Calculated properties

compound & case & theory & remark & ¹⁷O NMR quadrupolar coupling parameter C_Q [MHz] & asymmetry parameter η of the electric field gradient tensor \\
\hline
amorphous InGaZnO4 (cooled at 270 K/ps) & O atom (bonded to 1 Ga and 2 Zn; 3.80 Å from the defect) at an O vacancy holding two H (charge +2; as one H on metal and a hydroxyl; the missing O was bonded to 1 In, 1 Ga and 2 Zn; nearest metals Ga at 1.8 Å, Zn at 2.1 Å, In at 2.3 Å, Zn at 2.5 Å and Zn at 3.3 Å) & r2SCAN meta-GGA & such values missed their lab check; a learned potential made the glass & 4.28 & 0.52 \\